First-principles data

La2Cu2Ga3 [C2/m] was studied in r²SCAN, where its resistivity times mean free path along worst axis equals 19.4 ×10⁻¹⁶ Ω m².
Within r²SCAN, Pd₂Ir₂La₃Ge₄ [Immm, No. 71] is found to have a states at the Fermi level of 0.57 per eV per atom.
VMgSiO₅ [P1, No. 1] was studied in r2SCAN+U, where its magnetic moment equals 0.00 μB per atom.
silver bismuth tungstate (AgBiW₂O₈) [C2/m, No. 12] was studied in r²SCAN, where its hole mass (at 6° from the normal to the bc plane) equals 3.9 m_e, its hole mass (along b) equals 4.9 m_e and its hole mass (at 6° from c) equals 6.8 m_e.
TiK₂Br₄F₂ [C2/m, No. 12] was studied in r2SCAN+rVV10 shifted to the HSE06 gap, where its refractive index at long wavelengths equals 1.91, its electronic permittivity equals 3.64, its refractive index at 589 nm equals 2.02, its birefringence at long wavelengths equals 0.269, its birefringence at 589 nm equals 0.397 and its onset of direct absorption at 1 per μm equals 2.86 eV.
Within r²SCAN, Zn₂Ba₂FrF₉ [R3m, No. 160] is found to have a distance to the next valence band of 0.00 eV.
Ru₂Mn [C2/m, No. 12] was studied in r²SCAN, where its mean Bader basin volume (Mn) equals 10.6 Å³ and its mean Bader basin volume (Ru) equals 14.9 Å³.
Within r²SCAN, CuSb₃P₆O₂₄ [R3, No. 146] is found to have an elastic constant (C11) of 139 GPa, an elastic constant (C12) of 23.8 GPa, an elastic constant (C13) of 54.3 GPa, an elastic constant (C33) of 121 GPa, an elastic constant (C44) of 57.8 GPa and an elastic constant (C14) of -8.2 GPa.